[r²SCAN + a Boltzmann size-effect model] α-molybdenum disilicide in I4/mmm, single-crystalline, (101) top surface, I ∥ [010], specularity parameter p = 0 at all surfaces (remark: not checked against measurements; its bulk resistivity comes from a calculation that missed its lab check): electrical resistivity as a 5 nm thin film at 295 K = 73.9 μΩ·cm, electrical resistivity as a 10 nm thin film at 295 K = 48.9 μΩ·cm, electrical resistivity as a 20 nm thin film at 295 K = 34.5 μΩ·cm
[LAK on r²SCAN geometries] amorphous InGaZnO₄ with a low mass density of 4.75 g cm⁻³, Ga atom (bonded to 4 O; 3.51 Å from the defect) at an O vacancy holding one H (charge -1; as H on metal; the missing O was bonded to 2 Ga and 1 Zn; nearest metals Zn at 1.7 Å, Ga at 1.7 Å, Ga at 2.9 Å, Ga at 3.5 Å and In at 3.8 Å) (remark: such values missed their lab check; a learned potential made the glass; metals trap two of the electrons, and in HSE06 such forms are almost never as stable as charge +1): nuclear quadrupole coupling constant C_Q of ⁷¹Ga = 10.6 MHz
[RPBE + transition-state theory with r²SCAN vibrations] cobalt monosilicide in P2₁3, Si excess of 0.2 at.% (remark: the same calculation in r2SCAN missed its lab check on diffusion in compounds; a lower path may exist): diffusion activation energy Q of Si for net transport, not tracer diffusion, at 300 °C = 3.60 eV
[RPBE + defect scattering theory] lithium aluminide in Fd3̄m, O in an interstitial position (remark: not checked against measurements): specific residual resistivity (dilute limit) = 79.9 μΩ cm per at.%
[RPBE//rev-vdW-DF2] reaction 2 Ni(EtCp)2(g) + 1/2 Si2Cl6(g) + 7/2 H2(g) → Ni2Si(s) + 4 EtCpH(g) + 3 HCl(g), EtCpH: 1-ethylcyclopentadiene (remark: this method missed its lab check, putting depositions too far uphill): reaction energy (electronic) = -1.77 eV, reaction free energy at 200 °C with each gas at 1 bar = -2.49 eV, reaction free energy at 300 °C with each gas at 1 bar = -2.69 eV, reaction free energy at 400 °C with each gas at 1 bar = -2.88 eV
[r²SCAN-D4//ωB97X-D3(BJ)] gas-phase dissociative electron attachment e⁻ + MoMeF4 → MoMeF3⁻ + F (remark: not checked against measurements): thermochemical threshold Eth(0 K) = 3.23 eV
[transition-state theory on ωB97M-V//r²SCAN+rVV10 with a CCSD(T) cluster correction] α-cristobalite SiO₂(101) terminated by 4.9 non-geminal single silanol groups per nm², reaction O-H* + SiCl4 → O-SiCl3* + HCl (first ligand exchange), A = 1.63 nm² per surface cell (remark: r2SCAN+rVV10 missed its lab check on barriers): log10 of the rate in s⁻¹ per unoccupied site for gas-phase reactant at 1 Torr crossing the barrier at 100 °C = -7.3, log10 of the rate in s⁻¹ per unoccupied site for gas-phase reactant at 1 Torr crossing the barrier at 200 °C = -5.6, log10 of the rate in s⁻¹ per unoccupied site for gas-phase reactant at 1 Torr crossing the barrier at 300 °C = -4.5, log10 of the rate in s⁻¹ per unoccupied site for gas-phase reactant at 1 Torr crossing the barrier at 400 °C = -3.7, log10 of the rate coefficient in s⁻¹ for crossing the barrier out of the adsorbed state at 100 °C = -1.7, log10 of the rate coefficient in s⁻¹ for crossing the barrier out of the adsorbed state at 200 °C = 1.0
[r²SCAN+rVV10] bare TiN(100), reaction Mo(C6H6)2 → C12H11Mo* + H* (by C-H scission, on the surface's metal atoms) at a full inhibitor layer of aniline (bound by aniline → C6H6N* + ½ H2; 4.5 per nm²), 1.78 nm² cell (remark: a spectator ligand has slipped on or left its metal): d(C–H) of the reacting pair at the TS = 1.45 Å, d(H–Ti) of the reacting pair at the TS = 2.53 Å, d(C–Ti) of the reacting pair at the TS = 2.38 Å
[LAK ΔSCF on r²SCAN geometries] a-In–Ga–Zn–O with cation ratio In:Ga:Zn = 4:1:1, In atom (neighbours O at 2.13, 2.13, 2.14 and 2.14 Å; H at 1.83 Å; nearest metal Zn at 3.16 Å; 1.83 Å from the defect) at interstitial H (charge -1; as H on metal; nearest metals In at 1.8 Å, Zn at 2.1 Å, In at 2.6 Å, Zn at 2.8 Å and In at 3.0 Å) (remark: not checked against measurements; a learned potential made the glass; usually not the lowest form at this charge; without the cell's charged background, about 0.2 eV higher per unit of positive charge): In 3d core-level binding energy shift relative to the In average in the defect-free film = -0.06 eV
[HISS] an O vacancy near the interface of nitrided SiO2 on the polar faces of 4H-SiC, 1.5 Å into the amorphous SiO2 from interface 2, the C face, (000-1), of 4H-SiC against nitrided SiO2, at a site bonded to 2 Si (remark: one site in one model; the same calculation in HSE06 missed its lab check): U_eff (q = +1) = -0.34 eV
[r²SCAN+rVV10] disordered RuO₂ on Ru(0001) with an OH density of 3.8 nm⁻² (ruthenium native-oxide model), reaction [C2H3O2]* + HfCl4 → Cl* + [C2H3O2]HfCl3* at a full inhibitor layer of acetic acid (bound by AcOH + OH* → C2H3O2* + H2O; 3.8 per nm²), less one molecule per cell,, A = 1.57 nm² per cell (remark: one patch of a glass that a learned potential made; the reference layer relaxed to a lower form): d(Hf–O) of the reacting pair at the TS = 2.66 Å, d(Hf–Cl) of the reacting pair at the TS = 3.12 Å, d(Cl–Ru) of the reacting pair at the TS = 3.47 Å, d(O–Ru) of the reacting pair at the TS = 2.20 Å
[PBEsol ΔSCF on r²SCAN geometries] TiN(111)/orthorhombic Hf₀.₅Zr₀.₅O₂/TiN(111) stack with 5.6 additional O atoms per nm², O atom (bonded to 2 Zr at 2.05 to 2.10 Å and 1 Hf at 2.10 Å; 2.9 Å from the defect's centre; 3.6 Å into the orthorhombic Hf0.5Zr0.5O2 from the electrode's outer plane that the polarization points away from) at an O vacancy (1.3 Å outside the electrode's outer plane that the polarization points away from) in a stack (remark: atoms' shifts narrowly missed their lab check; one small model of the interface; the oxide has a head-to-head domain wall; the shift's zero is unsure by a few tenths of an eV): core-level O 1s binding-energy shift (relative to the mean line 3 to 5.5 Å from the metal in the orthorhombic Hf0.5Zr0.5O2 without the defect) = -0.46 eV, initial-state part of the O 1s shift (relative to the mean line 3 to 5.5 Å from the metal in the orthorhombic Hf0.5Zr0.5O2 without the defect) = -0.27 eV, final-state (screening) part of the O 1s shift (relative to the mean line 3 to 5.5 Å from the metal in the orthorhombic Hf0.5Zr0.5O2 without the defect) = -0.19 eV
[rev-vdW-DF2//r²SCAN+rVV10] rearranged, initially bare monoclinic HfO₂(001) surface at an adsorbed HF coverage of 8.5 nm⁻², reaction HF(g) → HF(surface, split or whole), surface area of 1.05 nm² per cell (remark: not checked against measurements; a rebuilt layer, which a real surface needn't reach): average reaction energy from zero to this coverage = -1.73 eV, mean ΔE_rxn from 5.7 nm⁻² up to this coverage = -1.25 eV
[r²SCAN] a-In–Ga–Zn–O with cation ratio In:Ga:Zn = 2:1:1, O atom (bonded to 2 In and 1 Ga; 3.29 Å from the defect) at an O vacancy holding one H (charge -1; as H on metal; the missing O was bonded to 3 In and 1 Ga; nearest metals In at 1.8 Å, In at 2.4 Å, Ga at 2.6 Å, In at 3.5 Å and In at 3.6 Å) (remark: such values missed their lab check; a learned potential made the glass; it may ionize in a larger cell; metals trap two of the electrons, and in HSE06 such forms are almost never as stable as charge +1; includes a lasting rearrangement of the glass): C_Q(¹⁷O) = 4.51 MHz, ηQ = 0.35
[ωB97M-V//PBE0-D3(BJ)] gas-phase reaction Ru(EtCp)(dmpd) + HF → Ru(dmpd)F + EtCpH, dmpd: 2,4-dimethylpentadienyl (remark: not checked against measurements): ΔH_rxn at 298 K = 210.7 kJ mol⁻¹, reaction Gibbs energy, ΔrG, at T = 298 K and p = 1 bar = 192 kJ mol⁻¹, reaction Gibbs energy, ΔrG, at T = 500 K and p = 1 bar = 179 kJ mol⁻¹, reaction Gibbs energy, ΔrG, at T = 700 K and p = 1 bar = 167 kJ mol⁻¹
[optB88-vdW//rev-vdW-DF2] reaction RhH(PF3)4* → RhH(PF3)3* + PF3* on Si-terminated MnP-type RhSi(011) (axes b < a < c) precovered with 5.1 I per nm², in-plane cell area 1.58 nm² (remark: the same calculation in rev-vdW-DF2 missed its lab check on clean surfaces' barriers; the layer rearranges into a higher form than its reference, and a lower one may exist; the search may have missed a lower arrangement of the layer; the clean surface was searched harder than the layer; it binds differently on the clean surface): ΔΔE_TS (covered − clean, each vs. gas phase) = 0.66 eV